First-principles data

With rev-vdW-DF2, we obtain for the surface reaction NH_ad → H_ad + N_ad on Rh(111) in the presence of 6.0 coadsorbed NH per nm² (supercell area of 1.01 nm²) (remark: this method missed its lab check on clean surfaces' barriers; the layer rearranges into a higher form than its reference, and a lower one may exist) an activation barrier from the adsorbed reactant of 1.15 eV, a reverse activation barrier from the separately adsorbed products of 1.06 eV and an energy of the transition state less that on the clean surface, both relative to the gas of 0.66 eV. Calculations on GaMe3 adsorbed on bare β-Si3N4(0001) (coverage 0.67 per nm², reacted: split into Ga (on N) and 3 × CH3 (on Si), 3 Ga-C bonds opened) with RPBE-D3//r2SCAN+rVV10 (remark: not checked against measurements; the surface is metastable, as it has a lower form) yield a reactive adsorption energy from the gas (negative if exothermic) of -6.15 eV. Calculations on an In atom (bonded to 5 O; 3.74 Å from the defect) at an O vacancy holding one H (charge +1; as H on metal; the missing O was bonded to 3 Ga and 1 Zn; nearest metals Ga at 2.1 Å, Zn at 2.2 Å, Ga at 2.4 Å, Ga at 2.5 Å and Ga at 3.1 Å) in amorphous InGaZnO4 of low density (5.53 g/cm³) with HSE06 on r2SCAN geometries (remark: such values missed their lab check, which had only other elements; a learned potential made the glass; the structure isn't a minimum in HSE06) yield a quadrupole coupling C_Q of ¹¹⁵In of 255 MHz. With rev-vdW-DF2, we obtain for one Ca atom on free-standing monolayer 1H-TaS2 with one Ta vacancy (at the transition state for passing through) a distance from the sheet's mid-plane of 3.14 Å, a Bader charge of Ca of 1.44 e, a Hirshfeld moment of Ca of 0.01 μB, a net spin moment of 0.45 μB, a shortest Ca-S distance of 2.53 Å and a deformation energy of the sheet of 0.77 eV.